DFT results

We ran optB88-vdW//rev-vdW-DF2 on the reaction Ir(EtCp)(cod)* → Ir(cyclo[CCH2CH2CHCHCH2CH2CH])(EtCp)* + H* on Ir(111) precovered with 5.0 O per nm² (1.61 nm² cell, cod: 1,5-cyclooctadiene) (remark: the same calculation in rev-vdW-DF2 missed its lab check on clean surfaces' barriers; the barrier may be too high, as the path starts above the reactants' lowest state; any barrier to entering the layer is left out) and found that its transition-state energy relative to the gas-phase reactant is -0.66 eV.
We ran optB88-vdW//rev-vdW-DF2 on the reaction Mo(CH2CHCH2)Cp(CO)2* → MoCp(CO)2* + CH2CHCH2* on Mo(110) precovered with 4.6 H per nm² (1.75 nm² cell) (remark: the same calculation in rev-vdW-DF2 missed its lab check on clean surfaces' barriers; only an estimate, as no saddle converged) and found that its transition-state energy relative to the gas-phase reactant is -4.68 eV.
We ran r2SCAN+rVV10//rev-vdW-DF2 on the reaction HBr* → Br* + H* on Si-terminated C54-TiSi2(111) precovered with 8.8 Br per nm² (1.36 nm² cell) (remark: the same calculation in rev-vdW-DF2 missed its lab check on clean surfaces' barriers; the layer has a lower arrangement that the search missed; the surface itself rearranges; the layer rearranges into a higher form than its reference, and a lower one may exist; the search may have missed a lower arrangement of the layer; may include a further rebuilding of the surface; the layer is metastable) and found that its transition-state energy relative to the gas-phase reactant is 0.88 eV.
When the reaction Ru(cymene)(chd)* → Ru(cymene)* + chd* on Ru(0001) precovered with 0.6 cymene per nm² (1.59 nm² cell, chd: 1,3-cyclohexadiene, cymene: p-cymene) is calculated with RPBE//rev-vdW-DF2 (remark: DFT didn't follow the whole path; the saddle is mainly another motion than the bond's breaking), the transition-state energy relative to the gas-phase reactant is 5.57 eV.
When the decomposition of surface-bound SiHF3 to surface-bound SiHF2 and fluorine adatom on Rh(211) is calculated with RPBE//rev-vdW-DF2 (remark: it probably has a faster way to split; DFT didn't follow the whole path), the transition-state energy relative to the gas-phase reactant is 0.99 eV.
When the reaction Cu(hfac)(vtms)* → Cu(CF3C(O)CC(CF3)O)(vtms)* + H* on Al-terminated θ-CuAl2(001) precovered with 5.5 CH3 per nm² (1.83 nm² cell, hfac: hexafluoroacetylacetonate, vtms: vinyltrimethylsilane, SiC5H12) is calculated with optB88-vdW//rev-vdW-DF2 (remark: the same calculation in rev-vdW-DF2 missed its lab check on clean surfaces' barriers; the surface itself rearranges; the layer rearranges into a higher form than its reference, and a lower one may exist), the transition-state energy relative to the gas-phase reactant is -0.37 eV and the transition-state energy relative to that on the clean surface, both referenced to the gas phase is 1.62 eV.
We ran RPBE//rev-vdW-DF2 on surface decomposition of MoOI4* to MoOI3* + I* on the Si termination of tetragonal-phase MoSi2(112) and found that its transition-state energy relative to the gas-phase reactant is -2.16 eV.
We ran r2SCAN+rVV10//rev-vdW-DF2 on the reaction Ni(iPr-amd)2* → Ni(CH3CH(CH2)NC(CH3)NCH(CH3)CH3)(iPr-amd)* + H* on Al/Ni-terminated NiAl(110) precovered with 12.2 Al per nm² (1.64 nm² cell, iPr-amd: N,N'-diisopropylacetamidinate) (remark: the same calculation in rev-vdW-DF2 missed its lab check on clean surfaces' barriers; the surface itself rearranges) and found that its transition-state energy relative to the gas-phase reactant is -2.16 eV.